First-principles data

- rutile TiO$_{2}$ with 1 Ti replaced by In and 1 by Sb in a supercell of 8 formula units, most stable of the configurations tested, unstressed, monoclinic Cm, axes as in ideal rutile with a ≤ b: PBEsol on r²SCAN+rVV10 geometries (remark: not checked against measurements) mean Z*$_{aa}$(Ti) 5.72 e, mean titanium dynamical effective charge along the b axis 5.72 e, average c-axis Born charge of titanium 7.11 e, mean Z*$_{aa}$(Sb) 5.89 e, mean antimony dynamical effective charge along the b axis 5.89 e, average c-axis Born charge of antimony 5.28 e
- Ba-doped anatase TiO$_{2}$ with 1 Ba on the Ti sublattice and 2 H at interstitial sites per 16 f.u., most favorable arrangement found, C2 symmetry, no external stress, a ≤ b in the ideal anatase frame: PBEsol on r²SCAN+rVV10 geometries (remark: not checked against measurements) mean Z*$_{aa}$(Ti) 6.18 e, mean titanium dynamical effective charge along the b axis 6.18 e, average c-axis Born charge of titanium 5.50 e, mean Z*$_{aa}$(Ba) 2.78 e, mean barium dynamical effective charge along the b axis 2.78 e, average c-axis Born charge of barium 3.16 e
- anatase-phase TiO$_{2}$, I41/amd, cell relaxed at zero pressure, axes as in ideal anatase with a ≤ b: PBEsol on r²SCAN+rVV10 geometries (remark: not checked against measurements) mean Z*$_{aa}$(Ti) 6.56 e, mean titanium dynamical effective charge along the b axis 6.56 e, average c-axis Born charge of titanium 5.73 e, mean Z*$_{aa}$(O) -3.28 e, mean oxygen dynamical effective charge along the b axis -3.28 e, average c-axis Born charge of oxygen -2.86 e
- rutile TiO$_{2}$ with 2 Ti replaced by Y and 1 by W in a supercell of 8 formula units, lowest-energy configuration found, zero stress, space group Imm2, ideal rutile axes a ≤ b: PBEsol on r²SCAN+rVV10 geometries (remark: not checked against measurements) mean Z*$_{aa}$(Ti) 5.24 e, mean titanium dynamical effective charge along the b axis 5.24 e, average c-axis Born charge of titanium 6.13 e, mean Z*$_{aa}$(W) 5.29 e, mean tungsten dynamical effective charge along the b axis 5.29 e, average c-axis Born charge of tungsten 5.87 e